Simulation summary

With PBEsol, we obtain for Ag2CuAl (P3m1) a Debye temperature from elastic constants of 287.2 K.
With PBEsol, we obtain for ordered ZnS0.5Te0.5 (P3m1) (-3% biaxial strain in the (0001) plane) a Debye temperature from elastic constants of 264.6 K.
Calculations on TaNbSi (tantalum niobium silicide) (P3m1) with PBEsol yield a Debye temperature from elastic constants of 260.2 K.
With PBEsol, we obtain for Ba2AlTaO6 (Fm-3m) a Debye temperature from elastic constants of 526.7 K.